[HSE06] MnRh2Al3 (P4/mmm): E_f = -0.92 eV per atom
[WC] CaMgPd2Si2 (P-3m1) (remark: doubtful: it includes the strain energy of another functional's geometry): E_f = -0.69 eV per atom
[MACE-MPA-0+D3(BJ) (machine-learned potential)] LaLuCu2O2S2 (P4mm): E_f = -2.18 eV per atom
[HSE06] tetragonal BaNi2P4 (remark: doubtful: it includes the strain energy of another functional's geometry): E_f = -0.72 eV per atom
[SevenNet-0 (machine-learned potential)] Ti3Cu2NiGaAl2 (Amm2) (remark: doubtful: it relaxed to a cell whose proportions differ from the given one's by over 8%): E_f = -0.45 eV per atom
[PBEsol] SrAu2Cd (R-3m): E_f = -0.52 eV per atom
[SCAN] Zr2CuSb3 (P-4m2): E_f = -0.53 eV per atom
[r2SCAN] NbAg5 (P4/mmm): E_f = 0.11 eV per atom